With r2SCAN+rVV10, we obtain for BaAg2SiTe2S2 (space group C2) a field gradient Vzz (Si) of 1.44 ×10²¹ V/m², a field gradient's asymmetry (Si) of 0.58, a field gradient Vzz (Te) of 36.4 ×10²¹ V/m², a field gradient's asymmetry (Te) of 0.81, a field gradient Vzz (S) of 9.62 ×10²¹ V/m² and a field gradient's asymmetry (S) of 0.84.

With DFT (r2SCAN), we obtain for AsBiPd$_{4}$ (space group P2$_{1}$/m) a field gradient Vzz (Bi) of -15.2 ×10²¹ V/m², a field gradient's asymmetry (Bi) of 0.42, a quadrupole coupling size (Bi) of 155 MHz, a highest NQR line (Bi) of 25.4 MHz, a field gradient Vzz (As) of 9.12 ×10²¹ V/m² and a field gradient's asymmetry (As) of 0.88.

With r2SCAN+rVV10, we obtain for Br$_{2}$Cs$_{2}$F$_{4}$Os (space group Fmmm) a field gradient Vzz (Cs) of 8.19 ×10²¹ V/m², a field gradient's asymmetry (Cs) of 0.30, a quadrupole coupling size (Cs) of 0.680 MHz, a highest NQR line (Cs) of 0.144 MHz, a field gradient Vzz (Br) of 36.4 ×10²¹ V/m² and a field gradient's asymmetry (Br) of 0.21.

Calculations on Cu$_{3}$O$_{6}$Sr$_{2}$Y (space group P4/mmm) with r2SCAN+U yield a field gradient Vzz (Sr) of 6.58 ×10²¹ V/m², a field gradient's asymmetry (Sr) of 0.00, a quadrupole coupling size (Sr) of 48.6 MHz, a highest NQR line (Sr) of 8.09 MHz, a field gradient Vzz (Y) of -2.87 ×10²¹ V/m² and a field gradient's asymmetry (Y) of 0.00.